{"compound": "bare Cu(111) surface", "system": "N atom (bonded to 2 C and Sb, and to Cu of the surface; one of 2 alike) of intact adsorbed Sb(NMe2)3, at a coverage of 1.14/nm²", "method": "RPBE ΔSCF on r2SCAN+rVV10 geometries", "remark": "its lab check passed, but had no case like this", "N 1s binding energy (referenced to the Fermi level, calibrated to one measured line) [eV]": 397.50}
{"compound": "P4mm KNbO3(001) ferroelectric capacitor with SrO-terminated SrMoO3(001) top and bottom electrodes in short circuit", "system": "17 cation planes thick, ending in NbO2, cubic perovskite SrMoO3 strained to fit the film, started as one domain, polarity named as it started, planes counted from the interface that the polarization points away from", "method": "r2SCAN+rVV10", "remark": "not checked against measurements; the film split into two opposed domains, so its polarization and field are only means", "average cation Bader charge in cation layer 13 [e]": 2.82, "average cation Bader charge in cation layer 14 [e]": 0.83, "average cation Bader charge in cation layer 15 [e]": 2.83, "average cation Bader charge in cation layer 16 [e]": 0.83, "average cation Bader charge in cation layer 17 [e]": 2.76}
{"compound": "amorphous In-Ga-Zn-O (In:Ga:Zn = 1:4:1)", "system": "48 Ga atoms, non-defective cell, melt-quench realization 4", "method": "r2SCAN with semicore states", "remark": "such values missed their lab check; a learned potential made the glass", "overall mean magnitude of the ⁷¹Ga NMR quadrupolar coupling C_Q [MHz]": 17.2, "mean abs(C_Q) of ⁷¹Ga (27 sites, Ga–O CN = 4) [MHz]": 18.1, "mean abs(C_Q) of ⁷¹Ga (19 sites, Ga–O CN = 5) [MHz]": 16.3}
{"compound": "sinoite (Si2N2O)", "system": "pair made of an Al dopant on a Si site and a N antisite on the O site, charge 0, spin 1, about C1 symmetry, nucleus: O with 2 Si at 1.62 to 1.63 Å, 5.16 Å from the atom with the most spin", "method": "DD-PBE0 on HSE06 geometries", "isotropic part of the ¹⁷O hyperfine tensor [MHz]": -1.11, "anisotropic part b of the ¹⁷O hyperfine interaction (A∥ = a_iso + 2b) [MHz]": -0.23, "¹⁷O CQ [MHz]": -5.32, "Voronoi atomic spin population ρ [electrons]": 0.002}
{"compound": "BN", "space_group": "F-43m", "system": "Ti on B's site, charge -1, spin 1, about Td symmetry, nucleus: B with 4 N at 1.56 to 1.57 Å, 3.61 Å from the atom with the most spin, mean of 6 alike", "method": "HSE06", "remark": "in a test radical the isotropic part was over 25% off the all-electron value", "boron-11 hyperfine tensor eigenvalue closest to zero [MHz]": -0.42, "middle ¹¹B hyperfine tensor eigenvalue (ordered by magnitude) [MHz]": -0.44, "¹¹B hyperfine tensor eigenvalue of largest magnitude [MHz]": 1.23, "core-polarization correction to the ¹¹B Fermi-contact hyperfine coupling [MHz]": 0.01}
{"compound": "rock-salt MgO", "system": "Bi dopant on a Mg site, q = +3, n_def = 1 × 10²⁰ cm⁻³, no scattering by free carriers", "method": "r2SCAN + T-matrix and Boltzmann transport", "remark": "this method missed its lab check on dopants that give free carriers", "average mass-only phonon-defect scattering rate at 2 THz [ns⁻¹]": 15, "average mass-only phonon-defect scattering rate at 3 THz [ns⁻¹]": 700, "average mass-only phonon-defect scattering rate at 4 THz [ns⁻¹]": 150, "average mass-only phonon-defect scattering rate at 6 THz [ns⁻¹]": 44, "average mass-only phonon-defect scattering rate at 8 THz [ns⁻¹]": 27, "average mass-only phonon-defect scattering rate at 12 THz [ns⁻¹]": 22}
{"compound": "α-cristobalite SiO2 (101) slab, Si-CH3 coverage 4.9 nm⁻²", "system": "etch step (*O)3Si(CH3) + HF(g) + H2O(g) → (*O)3SiF + CH4(g) + H2O(g) (HF replacing CH3, with H2O as the proton's relay), simulation box with 1.63 nm² in-plane area", "method": "rev-vdW-DF2//r2SCAN+rVV10", "remark": "not checked against measurements", "ΔE_ads of the co-adsorbed reactant pair (negative if favorable) [eV]": -0.86, "ΔE (separated reactants → separated products) [eV]": -1.51, "relative energy of the adsorbed product state (separated reactants = 0) [eV]": -1.89, "ΔE for desorbing both volatile reaction products [eV]": 0.38}
{"compound": "Mg3CdTe4", "space_group": "P-43m", "system": "F at an interstitial site, ordered structure, atoms exchanged with the bulk elements", "method": "r2SCAN+rVV10 with HSE06 band edges", "remark": "a lower state may be missing; not checked against measurements", "E_form (EF at midgap) [eV]": -3.86, "energetically most favorable charge state, Fermi level halfway between VBM and CBM [e]": -1}